First-principles data

InCo4NiSe8 [F-43m] by DFT (PBEsol) -> density 6.841 g/cm³, mean distance to the nearest neighbour 2.370 Å, lattice constant a 10.04 Å, mean distance from the Co site to its 6 nearest neighbours 2.366 Å